| Compound | Symmetry | Method | Result |
|---|---|---|---|
| Sr3Cu3Si | C2/m | r2SCAN | electrons per atom (filled shells, Cu 3d) 9.8; band centre from the Fermi level (filled shells, Cu 3d) -3.10 eV; electrons per atom (filled shells, Si 3p) 3.9; band centre from the Fermi level (filled shells, Si 3p) -2.57 eV |
| PdPtCuIn intermetallic | F-43m | r2SCAN | electrons per atom (filled shells, In 5s) 1.1; band centre from the Fermi level (filled shells, In 5s) -6.76 eV; electrons per atom (filled shells, In 5p) 2.2; band centre from the Fermi level (filled shells, In 5p) -4.10 eV |
| Hf3FePt12 intermetallic | P4/mmm | r2SCAN | electrons per atom (filled shells, Hf 5d) 2.9; band centre from the Fermi level (filled shells, Hf 5d) -4.08 eV; electrons per atom (filled shells, Fe 3d) 6.3; band centre from the Fermi level (filled shells, Fe 3d) -4.47 eV; electrons per atom (filled shells, Pt 5d) 9.0; band centre from the Fermi level (filled shells, Pt 5d) -3.76 eV |
| Br2 Cl1 K3 | P-3m1 | r2SCAN+rVV10 | electrons per atom (filled shells, K 3p) 6.0; band centre from the valence band top (filled shells, K 3p) -11.39 eV; electrons per atom (filled shells, Br 4p) 5.8; band centre from the valence band top (filled shells, Br 4p) -0.47 eV; electrons per atom (filled shells, Cl 3p) 5.8; band centre from the valence band top (filled shells, Cl 3p) -1.00 eV |
| HfZrNiRh intermetallic | F-43m | r2SCAN | electrons per atom (filled shells, Rh 4d) 8.3; band centre from the Fermi level (filled shells, Rh 4d) -3.45 eV |
| Co4Rh3Ir2 intermetallic | C2/m | r2SCAN | electrons per atom (filled shells, Co 3d) 7.6; band centre from the Fermi level (filled shells, Co 3d) -2.81 eV; electrons per atom (filled shells, Rh 4d) 8.3; band centre from the Fermi level (filled shells, Rh 4d) -3.19 eV; electrons per atom (filled shells, Ir 5d) 7.9; band centre from the Fermi level (filled shells, Ir 5d) -3.66 eV |
| zinc indium oxide (Zn4In2O7) | P63/mmc | r2SCAN | electrons per atom (filled shells, Zn 3d) 9.9; band centre from the valence band top (filled shells, Zn 3d) -4.36 eV; electrons per atom (filled shells, In 5s) 0.5; band centre from the valence band top (filled shells, In 5s) -5.16 eV; electrons per atom (filled shells, In 5p) 0.7; band centre from the valence band top (filled shells, In 5p) -3.57 eV |
| Au3In2Ga intermetallic | C2/c | r2SCAN | electrons per atom (filled shells, Au 5d) 9.6; band centre from the Fermi level (filled shells, Au 5d) -4.85 eV; electrons per atom (filled shells, In 5s) 1.4; band centre from the Fermi level (filled shells, In 5s) -5.11 eV; electrons per atom (filled shells, In 5p) 1.8; band centre from the Fermi level (filled shells, In 5p) -3.79 eV |
| LuCo2CmO6 | Pmc21 | r2SCAN+U | electrons per atom (filled shells, Lu 5d) 1.2; band centre from the valence band top (filled shells, Lu 5d) -3.79 eV; electrons per atom (filled shells, Lu 4f) 14; band centre from the valence band top (filled shells, Lu 4f) -2.55 eV; electrons per atom (filled shells, Co 3d) 7.1; band centre from the valence band top (filled shells, Co 3d) -3.11 eV |
| Sc3ZnIn2 intermetallic | P4/mmm | r2SCAN | electrons per atom (filled shells, In 5p) 2.5; band centre from the Fermi level (filled shells, In 5p) -2.58 eV |
| Fe1 Ga1 O6 Te1 | P-31c | r2SCAN+U | electrons per atom (filled shells, Te 5s) 0.7; band centre from the valence band top (filled shells, Te 5s) -9.55 eV; electrons per atom (filled shells, Te 5p) 1.2; band centre from the valence band top (filled shells, Te 5p) -5.31 eV; electrons per atom (filled shells, O 2p) 5.0; band centre from the valence band top (filled shells, O 2p) -2.58 eV |
| calcium fluorovanadate | P-1 | r2SCAN | electrons per atom (filled shells, V 3d) 3.0; band centre from the valence band top (filled shells, V 3d) -2.78 eV; electrons per atom (filled shells, O 2p) 5.0; band centre from the valence band top (filled shells, O 2p) -1.68 eV; electrons per atom (filled shells, F 2p) 5.8; band centre from the valence band top (filled shells, F 2p) -2.39 eV |